Calculations on the neutral V_In defect (site 1 of 3) in ScIn₃O₆ [R3, rhombohedral] (30 atoms per supercell) with LDA yield a computed largest energy gap near the Fermi level of 1.621 eV and a computed HOMO-LUMO gap of 0.000 eV. With LDA, we obtain for the Ga_Si defect (site 3 of 7) in Si₇CGe₆ [Cm, monoclinic] (14.3% Ga doping) a lattice parameter along the a axis of 12.56 Å, a b of 3.705 Å, a c lattice constant of 11.58 Å, an average distance from the impurity site to the 4 nearest atoms of 2.428 Å and a relative variation of the volume per atom of 0.816 %. With PBE+D3(BJ), we obtain for an atomically thin sheet of In₂Ga₂SSe₃ [Cm, monoclinic] (1-layer) (remark: doubtful) an ionisation energy of 6.0 eV. With PET-OMat-S+D3(BJ) (machine-learned potential), we obtain for the (11-20) surface of Ga2In3As5 [R3m] (8.4 Å film) a surface energy per unit area of 0.7 J/m². With PBE+D4, we obtain for a neutral N vacancy (next to 1 Al) in In2GaAlN4 [Pm] (32-atom cell, from the pure elements) (remark: doubtful: it includes the strain energy of another functional's geometry) a defect formation energy of 2.3 eV. With GGA-PBEsol, we obtain for In4B2As3P3 [P1] an E_mix (ref. In₂BAs₃ and In₂BP₃, both Imm2) of -18.51 meV atom⁻¹. With GGA-PBEsol, we obtain for the (100) facet of FeCo₂Ni₃ [C2/m, monoclinic] (4.0 Å thick) a surface energy per unit area of 2.3 J/m². With MACE-MPA-0 (machine-learned potential), we obtain for the (11-20) facet of Zn₂STe [R3m, rhombohedral] (4.0 Å thick) a surface energy per unit area of 0.2 J/m².